Calculated properties

NaYMgWO6 (space group P21), neutral O vacancy; r²SCAN; total magnetic moment change ΔM upon vacancy formation 0.00 μ_B
Sr₈V₆O₁₉ (space group Pmmm, orthorhombic), neutral vanadium vacancy defect (Va_V); r²SCAN; total magnetic moment change ΔM upon vacancy formation -2.53 μ_B
ilmenite-type MnSnO3 (space group R-3), neutral O vacancy; r²SCAN; total magnetic moment change ΔM upon vacancy formation 0.00 μ_B
double perovskite Ba₂CaTeO₆, neutral O vacancy defect (v_O); HSE; total magnetic moment change ΔM upon vacancy formation 0.00 μ_B
Bi₃Te₂Se (space group P3̄m1, trigonal), neutral Bi vacancy defect (v_Bi); r²SCAN+rVV10; total magnetic moment change ΔM upon vacancy formation 0.00 μ_B
PbY₂Te₄ (space group Pnma, orthorhombic), neutral Te vacancy defect (v_Te); r²SCAN+rVV10; total magnetic moment change ΔM upon vacancy formation 0.00 μ_B
Li₃W₄O₄(PO₄)₅ (space group Cc, monoclinic), neutral O vacancy defect (v_O); r²SCAN+U; total magnetic moment change ΔM upon vacancy formation 2 μ_B
K2SnSe3 (space group P-1), neutral Sn vacancy; r²SCAN+rVV10; total magnetic moment change ΔM upon vacancy formation 0.00 μ_B
PrTh₄N₅ (space group I4/m, tetragonal), neutral N vacancy defect (v_N); r²SCAN (remark: 4f moments left out); total magnetic moment change ΔM upon vacancy formation 0.00 μ_B
CuCd₂GaSe₄ (space group I4̄2m, tetragonal), neutral Cd vacancy defect (v_Cd); r²SCAN; total magnetic moment change ΔM upon vacancy formation 0.65 μ_B
Ga2VO4 (space group Imma), neutral V vacancy; r²SCAN+U; total magnetic moment change ΔM upon vacancy formation 1.03 μ_B
cubic ZnTe, neutral Te vacancy defect (v_Te); r²SCAN+rVV10; total magnetic moment change ΔM upon vacancy formation 0.00 μ_B